- CuBa$_2$PO (P2$_1$/m, monoclinic): r²SCAN mean Ba on-site force constant 75 N/m, mean Cu on-site force constant 83 N/m, mean P on-site force constant 97 N/m, mean O on-site force constant 67 N/m
- AgYSe$_2$ (P2$_1$2$_1$2$_1$, orthorhombic): r²SCAN mean Ag on-site force constant 36 N/m, mean Y on-site force constant 106 N/m, mean Se on-site force constant 96 N/m